First-principles data

When Si substituting for Pd in CsCl-type MnPd (1-in-16 replacement) is calculated with AM05, the N(E) within ~0.4 eV of E_F is 0.646 states/eV per atom, the net spin magnetic moment per cell is 0.000 μB and the largest local magnetic moment (spin contribution) is 3.839 μB.
When a neutral Pd-on-Y antisite in Y2Pd6B (Fm-3m) (36-atom cell) is calculated with r²SCAN-L, the N(E) within ~0.4 eV of E_F is 0.401 states/eV per atom.